Task: estimate the PBEsol result for the (110) surface of RhPdAl2 in Fm-3m.
Answer: specific surface energy 1.51 J m⁻²

Q: What does r2SCAN+D4 give for the (3 0 1) surface of GeClF in Pnma?
A: The specific surface energy is 0.22 J m⁻².

Q: What does r²SCAN give for the (10-12) surface of BeOs in P-6m2?
A: The specific surface energy is 2.73 J m⁻².

Task: estimate the r²SCAN result for the (1 0 -1) surface of TlAsO3 in P2_1/c.
Answer: specific surface energy 0.17 J m⁻²

Task: estimate the r2SCAN+rVV10 result for the (1 1 -1) surface of TeSe5 in P1.
Answer: specific surface energy 0.23 J m⁻²

Q: What does r²SCAN give for the (1 3 1) surface of Cr5C4N in Amm2 (nonmagnetic calculation)?
A: The specific surface energy is 3.95 J m⁻².

Task: estimate the r²SCAN result for the (1 0 0) surface of Lu4Li3Na3O9 in Cm.
Answer: specific surface energy 0.73 J m⁻²

Q: What does r²SCAN give for the (1 1 1) surface of PdHgCs2F6 in Fm-3m (remark: perhaps lowered by a distortion)?
A: The specific surface energy is 0.52 J m⁻².